Computed values

DFT-r2SCAN run on amorphous In-Zn oxide (In:Zn = 5:1), O atom (bonded to 4 In; 2.67 Å from the defect) at an O vacancy (charge 0; the missing O was bonded to 4 In; nearest metals In at 1.9 Å, In at 1.9 Å, In at 2.3 Å, In at 2.4 Å and In at 3.8 Å) (remark: not checked against measurements; a learned potential made the glass; it may ionize in a larger cell; with the core hole its sign may differ) finished: initial-state O 1s core-level binding energy shift relative to the O average in the defect-free film = 0.08 eV, initial-state chemical shift of the O 1s XPS binding energy from the same atom's defect-free value = 0.17 eV
HISS run on O dangling bond (backed by one Si) with added H near the interface of SiO2 on Si(001) under 1.5% biaxial tension, 5.4 Å into the amorphous SiO2 from interface 1 (remark: one site in one model; a lower structure may be missing; the same calculation in HSE06 missed its lab check) finished: energy released on binding a free H atom, with the defect in charge state 0 both before and after = 5.41 eV, binding energy Eb with respect to a free H atom (EF at the Si VBM, Eb > 0 if bound) = 5.41 eV, H binding energy with respect to the isolated atom, Fermi energy at the centre of the Si band gap (positive if binding is favourable) = 4.93 eV, energy required to remove H as a free atom with EF at the bottom of the Si conduction band = 4.35 eV
r²SCAN ΔSCF on HSE06 geometries run on Si4O5N2 on Si(001), Si atom (bonded to 2 O at 1.63 Å and 2 Si at 2.32 to 2.36 Å; bonded to the added O; 1.1 Å into the Si from the interface) at a regular Si-Si bond with added O (charge 0; 0.9 Å into the Si from the interface) in a stack (remark: atoms' shifts narrowly missed their lab check; one small model of the interface; the frozen core made Si's shifts 12% too large in test molecules) finished: XPS binding-energy shift of Si 2p from the same atom's defect-free value = 0.61 eV
ωB97M-V/C-PCM//B3LYP-D4 run on Ge–Ge bond rupture on H₂O attack in aqueous medium (germanium represented by the cluster GeH2(GeH3)–GeH3), 4 further explicit waters, in pure water, direct path with no adduct (remark: this method missed its lab check; in ωB97M-V/SMD it lies below a neighboring minimum, so is no barrier from that side) finished: ΔG of TS2 vs. separated reactants (H transfer, 25 °C) = 173.9 kJ mol⁻¹
RPBE ΔSCF on r²SCAN+rVV10 geometries run on TiN(111), with a full layer of NH in the places of the next N, Al atom (in C4H10AlO; bonded to O and C, and to 2 N of the surface) of the adsorbed product of the step N-H* + AlMe2(OiPr) → N-AlMe(OiPr)* + CH4, coverage 1.08 per nm² (remark: its lab check passed, but had no case like this; an idealized termination; its calibration, in a metal, may not carry over; the product may have lower forms; the hole is probably overscreened in this small cell) finished: BE(Al 2p3/2) relative to the Fermi edge with single-line experimental calibration = 73.33 eV
LC-ωPBE-D3(BJ)/SMD//B3LYP-D4 run on the aqueous cleavage of the Si-O bond of SiF3-OAl(OH)2(H2O) (a cluster model of a silicate of Al) by acid hydrolysis with H3O⁺, 3 further explicit waters, etchant at 1 mol/L, associative path (remark: this method missed its lab check; the change with temperature is unreliable; the metal has fewer neighbors than in many solids, so may react far more easily than its film; the metal may hold too few waters; forms with a further bridge, which can be much lower, were left out) finished: log10(k_Eyring/s⁻¹) per bond at 80 °C with 1 mol/L etchant = 6.3, log10(k_Eyring/s⁻¹) per bond at 160 °C with 1 mol/L etchant = 6.9
ωB97M-V/C-PCM//B3LYP-D4 run on wet chemical oxidation of the Si-Ge bond in SiGe (cluster model SiH(OH)2-GeH3) by ClO⁻ in water, 3 further explicit waters, etchant at 1 mol/L, multistep oxidation (remark: this method missed its lab check; the change with temperature is unreliable; only the oxidant's O transfer was searched, and its Cl transfer may be much faster; ωB97M-V's barriers for Ge and SiGe are far above those from measured etch rates) finished: log10(k_Eyring/s⁻¹) per bond at 80 °C with 1 mol/L etchant = 6.2
ωB97M-V//ωB97X-D3(BJ) run on oxidative addition reaction RuCl2(CO)2 + CH3CH2I → Ru(C2H5)Cl2I(CO)2 in the gas phase (remark: this method missed its lab check on transition metals' reaction enthalpies; a species has a lower, rearranged form) finished: enthalpy of reaction at 298 K = -11.1 kJ mol⁻¹, reaction Gibbs free energy (T = 100 °C, p = 1 bar) = 60.2 kJ mol⁻¹, reaction Gibbs free energy (T = 200 °C, p = 1 bar) = 79.1 kJ mol⁻¹, reaction Gibbs free energy (T = 300 °C, p = 1 bar) = 97.6 kJ mol⁻¹, reaction Gibbs free energy (T = 400 °C, p = 1 bar) = 115.9 kJ mol⁻¹
r²SCAN + harmonic transition-state theory run on NbAl3 in I4/mmm, S migration by the interstitial mechanism, in the slowest direction, nearly isotropic (remark: not checked against measurements; most of the impurity would be trapped at vacancies, so a measured diffusivity would be lower; reaching this path from the most stable site may cost more) finished: log₁₀ D (D in m²/s) at 100 °C = -21.3, log₁₀ D (D in m²/s) at 400 °C = -14.1, log₁₀ D (D in m²/s) at 800 °C = -10.9, diffusion Ea (local Arrhenius slope, 400 °C) = 1.19 eV, log₁₀ of the diffusivity prefactor in m²/s at 400 °C = -5.2
RPBE//r²SCAN+rVV10 run on rearranged clean β-Si3N4(0001) + 9.3 H(ads) per nm², reaction H(g) → H(surface), 1.50 nm² cell (remark: not checked against measurements; a rebuilt layer, which a real surface needn't reach; its edge-sharing tetrahedra may be unusually reactive) finished: avg. reaction energy, zero to current coverage = -3.32 eV
rev-vdW-DF2 run on reaction 1/2 [Cu(iPr-amd)]2(g) + 1/2 AlCl3(g) → Cu(s) + 1/2 AlCl(g) + CH3CH(CH3)NC(CH3)NC(CH3)CH3(g) + HCl(g), iPr-amd: N,N'-diisopropylacetamidinate (remark: this method missed its lab check, putting depositions too far uphill) finished: ΔEel for the reaction = 2.21 eV, reaction Gibbs energy at 200 °C with all gaseous species at partial pressures of 1 bar = 0.79 eV, reaction Gibbs energy at 300 °C with all gaseous species at partial pressures of 1 bar = 0.53 eV, reaction Gibbs energy at 400 °C with all gaseous species at partial pressures of 1 bar = 0.27 eV
rev-vdW-DF2 run on TaI5 on the CH3-modified TaSi2(10-12) slab (silicon termination, initial CH3 surface density 6.5 per nm²), 1.53 nm² cell (remark: the surface itself rearranges; an adsorbed state may be short-lived) finished: Bader net charge Q_ads = -0.35 e, change in surface work function after adsorption = 0.75 eV, maximum harmonic vibrational wavenumber of the adsorbate = 213 1/cm
DFT-HSE06 run on HfZrO4 in Pc, #7, Al_Hf–Sc_Hf pair, polar orthorhombic phase, Hf and Zr in alternate (001) planes, charge -1, spin 1/2, about C1 symmetry, nucleus: Zr with 7 O at 2.02 to 2.33 Å, 2.33 Å from the atom with the most spin (remark: this charge is never the stable one; the isotropic part lacks core polarization) finished: Zr-91 spin-dipolar hyperfine constant A_dip (A∥ = A_iso + 2A_dip) = -0.46 MHz
rev-vdW-DF2 run on Al(C2H5)2F* → Al(C2H5)2* + F* on the Al-terminated Ni2Al3(10-11) surface finished: breaking Al-F bond distance at the TS = 2.73 angstrom, magnitude of the imaginary frequency at the transition state in the rigid-slab approximation = 103 1/cm, net adsorbate charge at the transition state from Bader analysis = -1.36 e, ZPE(TS) − ZPE(reactant state) = -0.01 eV
rev-vdW-DF2//r²SCAN+rVV10 run on clean CoO(100) surface, reaction Co(CH3COO)* + CH3COOH(g) → Co(CH3COO)2* + H* (on O) at a top Co atom (originally bonded to 5 O), 1.42 nm² cell (remark: not checked against measurements; its electronic state is in doubt) finished: energy of reaction for ligand uptake = -1.76 eV
DFT-r2SCAN run on amorphous In2O3, O atom (bonded to 3 In; 2.98 Å from the defect) at an O vacancy (charge +2; the missing O was bonded to 3 In; nearest metals In at 2.1 Å, In at 2.2 Å, In at 2.5 Å, In at 3.4 Å and In at 3.8 Å) (remark: not checked against measurements; a learned potential made the glass; without the cell's charged background, about 0.2 eV higher per unit of positive charge; with the core hole its sign may differ) finished: initial-state O 1s core-level binding energy shift relative to the O average in the defect-free film = 0.00 eV, initial-state chemical shift of the O 1s XPS binding energy from the same atom's defect-free value = 0.38 eV
DFT (LDA) run on a bilayer of GaSe-type GaInS2 (S-In-Ga-S from the bottom) on GaSe-type GaInS2 (S-Ga-In-S from the bottom) in AbbA BccB stacking, sites lettered from the bottom, anions in capitals (remark: not checked against measurements) finished: spacing of the atomic planes bounding the van der Waals gap = 2.877 angstrom, out-of-plane potential difference (top minus bottom, in vacuum) = -8.3 mV, interlayer shear mode of rigid layers = 15.6 1/cm, rigid-layer LBM frequency = 28.2 1/cm, site-averaged interlayer electrostatic potential difference φ_upper − φ_lower = -8.9 mV
RPBE//rev-vdW-DF2 run on conversion of adsorbed Si2H6 to 2 SiH3 adsorbates on acac/Ru(0001) at a surface ligand density of 2.5 nm⁻², 1.59 nm² cell, acac: acetylacetonate (remark: the top lies below the separated reactants or products) finished: reverse barrier height, Eb,rev, from products at infinite separation on the surface = 0.04 eV
DFT-HSE06 run on low quartz (SiO2), B_Si–K_i pair, charge +1, spin 1/2, about C1 symmetry, nucleus: O with 2 Si at 1.60 to 1.62 Å, 2.48 Å from the atom with the most spin finished: p contribution to the site's PAW-sphere spin magnetisation = 0.053 electrons
a mean-field microkinetic model on rev-vdW-DF2 (worse than guessing on published processes) run on thermal ALD of Co on Co(0001) from Co(EtCp)2 and H2O2, doses: 10 Pa for 2 s then 100 Pa for 10 s, with 5 s purges (remark: this model missed its lab check; may miss an oxide, with no Hubbard U; the model has no sink for the precursor's carbon, so any that stays limits growth; no sign that the precursor is stable; saturation is unsure, as dense layers rebuild the surface; rests on which adsorbates are assumed to crowd each other; the precursor may go on decomposing, so the real window may end far lower; the film may be impure) finished: upper temperature limit of the ALD window (scanned from 50 to 400 °C) = 400 °C
DFT-HSE06 run on SiO2/4H-SiC(1-100) interface with one nearby C atom replaced by Si, 2.1 Å into the 4H-SiC from interface 2, at a site bonded to 4 Si (remark: one site in one model; its rebonding leaves an atom further out short of a bond) finished: integrated spin density in charge state +4 = 0.00 μ_B, shortest bond length of the Si atom, to O, charge state +4 = 1.634 angstrom, IAO charge of the Si atom, charge state +4 = 1.05 e
DFT-r2SCAN run on amorphous Ga-Zn-O with Ga:Zn = 5:1, O atom (neighbours Ga at 1.84 Å (which has 4 O), Zn at 1.87 Å (4 O), Ga at 1.91 Å (3 O); 2.93 Å from the defect) at an O vacancy holding one H (charge 0; as H on metal; the missing O was bonded to 3 Ga; nearest metals Ga at 2.0 Å, Ga at 2.0 Å, Ga at 2.1 Å, Ga at 3.2 Å and Ga at 3.4 Å) (remark: a learned potential made the glass; it may ionize in a larger cell; this form is never the stable one in HSE06) finished: s-like net spin within the atom's PAW radius = 0.016 electrons, p spin population ρp inside the atom's PAW sphere = 0.035 electrons
DFT-r2SCAN run on ZrN in Fm-3m, #225, under a constant hydrostatic tension of 2 GPa, in tension along [100], other stresses relaxed, stress and strain counted from the hydrostatic state finished: lowest normal-mode frequency of a small supercell at tensile strain ε = 5% (centre-of-mass translations omitted, negative for an unstable mode) = 2.86 THz, lowest normal-mode frequency of a small supercell at tensile strain ε = 7.5% (centre-of-mass translations omitted, negative for an unstable mode) = 2.03 THz
harmonic transition-state theory on RPBE//rev-vdW-DF2 run on the reaction MoH2* → MoH* + H* on Mo/Si-terminated tetragonal MoSi2(110) finished: log10 of the forward rate coefficient in s⁻¹ at 200 °C = 3.4, log10 of the forward rate coefficient in s⁻¹ at 300 °C = 5.2, log10 of the forward rate coefficient in s⁻¹ at 400 °C = 6.4, log10(k_rev/s⁻¹) at 300 °C, per site at unit coverages = 11.4
binary-encounter-Bethe (BEB) theory on G0W0 levels//ωB97X-D3(BJ) run on gaseous SiH2Ph, name: dihydrido(phenyl)silicon (remark: not checked against measurements) finished: ionization rate constant Kiz for Maxwellian electrons at Te = 2 eV = 8.4e-16 m³/s, ionization rate constant Kiz for Maxwellian electrons at Te = 3 eV = 5.5e-15 m³/s, ionization rate constant Kiz for Maxwellian electrons at Te = 5 eV = 3e-14 m³/s, ionization rate constant Kiz for Maxwellian electrons at Te = 10 eV = 1.4e-13 m³/s
DFT-r2SCAN run on hafnon (HfSiO4), P_O finished: Bader charge on P for defect charge state q = +7 = 3.90 e
binary-encounter-Bethe (BEB) theory on G0W0 levels//ωB97X-D3(BJ) run on gaseous InH2(SMe), name: dihydrido(methanethiolato)indium (remark: not checked against measurements) finished: total electron impact ionisation cross-section at 70 eV = 12.6 Å², total electron impact ionisation cross-section at 100 eV = 12.0 Å², total electron impact ionisation cross-section at 200 eV = 9.40 Å², total electron impact ionisation cross-section at 500 eV = 5.54 Å², total electron impact ionisation cross-section at 1000 eV = 3.38 Å²
DFT (LDA) run on Pca2₁ HfO2 with Sr on 6.25% and Nb on 12.5% of the cation sites, stress-free, one quasi-random Hf26Nb4Sr2O64 cell, single domain, axis 1 the long one and 3 along the polarization as counted from fluorite (remark: not checked against measurements) finished: elastic stiffness coefficient c44 (Voigt notation) = 84 GPa, elastic stiffness coefficient c55 (Voigt notation) = 84 GPa, elastic stiffness coefficient c66 (Voigt notation) = 120 GPa
DFT-r2SCAN run on NiAl in Pm-3m, Ir migration by the vacancy mechanism, on Ni's site, paired with a vacancy of Ni finished: m_Ir at the TS = 0 μ_B, relaxation volume ΔV_rel at the transition state = 4.9 Å3, shortest Ir-Al interatomic distance at the saddle point = 2.44 angstrom, shortest Ir-Ni interatomic distance at the saddle point = 2.51 angstrom
BEEF-vdW on rev-vdW-DF2 geometries run on hydroxylated α-Al2O3(0001) (15.3 bridging OH/nm²), ordered monolayer of the silanetriol C6H3F5O3Si (O-H* + R-Si(OH)3 → O-Si(OH)2R* + H2O, R = pentafluorophenyl), 3.41 molecules per nm², 2 per cell (remark: not checked against measurements; the silanes aren't cross-linked) finished: reaction energy per molecule relative to the uncoated surface and gas-phase molecules (negative = favorable) = 0.18 eV
harmonic transition-state theory on RPBE//rev-vdW-DF2 run on reaction HfH(NH2)(Cp)* → Hf(NH2)(Cp)* + H* on Hf/N-terminated HfN(100) finished: log10 of the forward rate coefficient in s⁻¹ at 200 °C = 2.8, log10 of the forward rate coefficient in s⁻¹ at 300 °C = 4.6, log10 of the forward rate coefficient in s⁻¹ at 400 °C = 5.9, log10(k_rev/s⁻¹) at 300 °C, per site at unit coverages = 8.6
DFT-r2SCAN run on a-In–Ga–Zn–O with cation ratio In:Ga:Zn = 1:4:1, O atom (bonded to 1 In, 1 Ga and 1 Zn; 2.01 Å from the defect) at interstitial H (charge -1; as a hydroxyl; nearest metals Ga at 2.5 Å, In at 2.7 Å, In at 2.8 Å, In at 3.2 Å and Ga at 3.2 Å) (remark: such values missed their lab check; a learned potential made the glass; metals trap two of the electrons, and in HSE06 such forms are almost never as stable as charge +1) finished: ¹⁷O NMR quadrupolar coupling parameter C_Q = 4.54 MHz, electric-field-gradient (EFG) asymmetry η = 0.56